DFT results

CdZn₅O₆ in No. 156; DFT-LDA (remark: doubtful: the gap is so narrow that the bands may be inverted); direction-averaged hole mass m_h (harmonic mean): 0.323 m₀
Fe₅Co₃Pt₂ in No. 123; r²SCAN; calculated energy band gap: 0.00 eV
MgInAlO₄ in No. 160, -0.8% (0001) biaxial strain; GGA-PBEsol; E_strain: 1.444 meV atom⁻¹; mean in-plane stress (negative in compression): -2.381 GPa
Zn₃S₂Te in No. 156; WC; calculated energy band gap: 0.24 eV
cubic Laves phase ZrMo₂, -0.8% (001) biaxial strain; EAM (force field) (remark: without LO-TO splitting); highest Γ-point phonon frequency: 318 cm-1
cubic Ba₂BiSbO₆, +2.4% (001) biaxial strain; GGA-PBE; direction-averaged hole mass m_h (harmonic mean): 0.657 m₀; E_strain: 13.41 meV atom⁻¹; mean in-plane stress (negative in compression): 5.476 GPa
MnCoNi6 in P4/mmm, +1.5% biaxial strain in the (001) plane; MACE-MPA-0 (machine-learned potential); cell volume per atom: 11.4 Å3/atom
GeBi₂Te₄, free-standing 2D crystal, uniaxially strained by +2% along a shortest lattice vector, transverse dimensions unchanged; GGA-PBE; E_strain: 2.038 meV atom⁻¹; uniaxial stress (tension positive): 1.485 N/m
Al₂SeS, free-standing 2D crystal, +1.5% equibiaxial in-plane strain; GGA-PBEsol; average nearest-neighbor distance: 2.362 Å; separation of the outermost nuclei along the surface normal: 4.965 Å; shortest Se–X distance (X in the first shell): 2.449 Å; first-shell Se bond distance (max.): 2.459 Å
Sr₃CaSe₄ in No. 65, -2.4% (001) biaxial strain; PET-OMAD-S+D3(BJ) (machine-learned potential); E_strain: 10.17 meV atom⁻¹; mean in-plane stress (negative in compression): -2.572 GPa
SnZrF₆, free-standing 2D crystal, +1% equibiaxial in-plane strain; HSE06@PBE; VBM depth below vacuum: 7.85 eV
Mg₇MnAs₄ in No. 111; GGA-PBE; DOS near E_F (about ±0.4 eV): 0.491 states/eV per atom; DOS spin polarization near E_F: -26.23 %; maximum site-projected spin moment: 3.379 Bohr magnetons
AlB2-type tantalum diboride in No. 191, -0.75% (0001) biaxial strain; PET-OMat-S (machine-learned potential); lowest zone-center optical phonon frequency (negative if imaginary): 391.4 cm-1
Ca₂TiNbO₆ in No. 123, with the lattice vectors of Pb₂TiNbO₆; GGA-PBEsol; DOS near E_F (about ±0.2 eV): 0.210 states/eV per atom
Bi₂RuFeO₆ in No. 25, +1% (100) biaxial strain; rev-vdW-DF2 (remark: doubtful); unit-cell edge length a: 3.771 Å; b: 7.656 Å; unit cell dimension c: 4.677 Å; ρ: 8.250 g/cc; average nearest-neighbor distance: 1.999 Å; shortest O–X distance (X in the first shell): 1.845 Å
Al₂PAs in No. 160; PBE+D4; direction-averaged hole mass m_h (harmonic mean): 0.289 m₀; ΔE (vs. Cm phase): 1.24 meV atom⁻¹